Task: estimate the LAK on r²SCAN geometries result for an In atom (bonded to 6 O at 2.13 to 2.53 Å) in amorphous 4:1:1 indium-gallium-zinc oxide (defect-free, quenched sample 7) (remark: such values missed their lab check, which had only other elements; a learned potential made the glass).
Answer: ¹¹⁵In C_Q 168 MHz

Task: estimate the r²SCAN result for an In atom (bonded to 6 O; 3.72 Å from the defect) at an O vacancy holding one H (charge +1; as H on metal; the missing O was bonded to 4 In; nearest metals In at 2.1 Å, In at 2.3 Å, In at 2.3 Å, In at 2.5 Å and In at 3.1 Å) in amorphous 3:1:1 indium-gallium-zinc oxide (remark: such values missed their lab check, which had only other elements; a learned potential made the glass).
Answer: ¹¹⁵In C_Q -133 MHz and asymmetry parameter η of the electric field gradient tensor 0.62

Task: estimate the r²SCAN result for an In atom (bonded to 5 O; 3.55 Å from the defect) at interstitial H (charge -1; as H on metal; nearest metals In at 1.8 Å, In at 1.8 Å, In at 3.2 Å, In at 3.5 Å and In at 3.6 Å) in amorphous In-Zn oxide (In:Zn = 2:1) (remark: such values missed their lab check, which had only other elements; a learned potential made the glass; usually not the lowest form at this charge; includes a lasting rearrangement of the glass).
Answer: ¹¹⁵In C_Q 106 MHz and asymmetry parameter η of the electric field gradient tensor 0.60

Q: What does LAK on r²SCAN geometries give for an In atom (with a share of the trapped electrons; neighbours O at 2.16, 2.21 and 2.48 Å; nearest metal In at 2.97 Å; 3.63 Å from the defect) at an O vacancy holding one H (charge -1; as H on metal; the missing O was bonded to 1 In, 2 Ga and 1 Zn; nearest metals Ga at 1.8 Å, Ga at 2.2 Å, In at 2.5 Å, Ga at 3.0 Å and Zn at 3.2 Å) in amorphous 3:2:1 indium-gallium-zinc oxide (remark: such values missed their lab check, which had only other elements; a learned potential made the glass; it may ionize in a larger cell; metals trap two of the electrons, and in HSE06 such forms are almost never as stable as charge +1; includes a lasting rearrangement of the glass)?
A: The ¹¹⁵In C_Q is 333 MHz and the asymmetry parameter η of the electric field gradient tensor is 0.64.

Q: What does r²SCAN with semicore states give for an In atom (bonded to 6 O at 2.08 to 2.31 Å) in amorphous In-Zn oxide (In:Zn = 5:1) (defect-free, quenched sample 6) (remark: such values missed their lab check, which had only other elements; a learned potential made the glass)?
A: The ¹¹⁵In C_Q is -298 MHz.

Task: estimate the r²SCAN result for an In atom (with a share of the trapped electrons; neighbours O at 2.07, 2.13 and 2.13 Å; H at 2.34 Å; nearest metal In at 2.97 Å; 1.66 Å from the defect) at an O vacancy with one H 3.6 Å away (charge -1; as H on metal; the missing O was bonded to 3 In and 1 Zn; the metals nearest to the vacant site are In at 1.7 Å, In at 2.0 Å, In at 2.3 Å, In at 3.5 Å and In at 3.9 Å) in amorphous In-Ga-Zn oxide (In:Ga:Zn = 10:1:1) (remark: such values missed their lab check, which had only other elements; a learned potential made the glass; it may ionize in a larger cell; metals trap two of the electrons, and in HSE06 such forms are almost never as stable as charge +1; the sign means little, as η is near 1).
Answer: ¹¹⁵In C_Q 214 MHz and asymmetry parameter η of the electric field gradient tensor 0.86

Q: What does LAK on r²SCAN geometries give for an In atom (bonded to 6 O; 2.63 Å from the defect) at interstitial H (charge -1; as a hydroxyl; nearest metals Zn at 2.4 Å, Zn at 2.4 Å, In at 2.6 Å, Zn at 2.7 Å and In at 2.9 Å) in In-Zn-O in the amorphous phase (In:Zn at. ratio 1:5) (remark: such values missed their lab check, which had only other elements; a learned potential made the glass; it may ionize in a larger cell; metals trap two of the electrons, and in HSE06 such forms are almost never as stable as charge +1)?
A: The ¹¹⁵In C_Q is 198 MHz.

Q: What does r²SCAN give for an In atom (bonded to 6 O; 3.43 Å from the defect) at an O vacancy holding two H (charge 0; as two H on metals; the missing O was bonded to 1 In and 2 Ga; nearest metals Ga at 2.0 Å, Ga at 2.1 Å, In at 2.4 Å, In at 2.9 Å and Ga at 3.6 Å) in In-Ga-O in the amorphous phase (In:Ga at. ratio 2:1) (remark: such values missed their lab check, which had only other elements; a learned potential made the glass)?
A: The ¹¹⁵In C_Q is 199 MHz and the asymmetry parameter η of the electric field gradient tensor is 0.72.

Q: What does HSE06 on r²SCAN geometries give for an In atom (with a share of the trapped electrons; neighbours O at 2.13, 2.17, 2.31 and 2.51 Å; nearest metal In at 2.84 Å; 1.59 Å from the defect) at an O vacancy holding one H (charge -1; as H on metal; the missing O was bonded to 2 In and 2 Zn; nearest metals In at 1.6 Å, In at 2.0 Å, Zn at 2.1 Å, Zn at 3.2 Å and Zn at 3.5 Å) in amorphous In-Ga-Zn oxide (In:Ga:Zn = 5:1:3) (remark: such values missed their lab check, which had only other elements; a learned potential made the glass; metals trap two of the electrons, and in HSE06 such forms are almost never as stable as charge +1)?
A: The ¹¹⁵In C_Q is 297 MHz and the asymmetry parameter η of the electric field gradient tensor is 0.76.

Task: estimate the HSE06 on r²SCAN geometries result for an In atom (with a share of the trapped electrons; neighbours O at 2.21, 2.23, 2.26, 2.26 and 2.53 Å; nearest metal In at 3.12 Å; 1.76 Å from the defect) at an O vacancy (charge 0; the missing O was bonded to 4 In; nearest metals In at 1.8 Å, In at 1.9 Å, In at 2.2 Å, In at 2.9 Å and In at 3.5 Å) in In2O3 in the amorphous state (remark: such values missed their lab check, which had only other elements; a learned potential made the glass; it may ionize in a larger cell).
Answer: ¹¹⁵In C_Q 160 MHz and asymmetry parameter η of the electric field gradient tensor 0.50

Task: estimate the LAK on r²SCAN geometries result for an In atom (bonded to 5 O at 2.08 to 2.20 Å) in In-Zn-O in the amorphous phase (In:Zn at. ratio 1:2) (defect-free, quenched sample 3) (remark: such values missed their lab check, which had only other elements; a learned potential made the glass).
Answer: ¹¹⁵In C_Q -186 MHz

Task: estimate the LAK on r²SCAN geometries result for an In atom (bonded to 7 O at 2.07 to 2.50 Å) in amorphous 1:4:1 indium-gallium-zinc oxide (defect-free, quenched sample 5) (remark: such values missed their lab check, which had only other elements; a learned potential made the glass).
Answer: ¹¹⁵In C_Q 182 MHz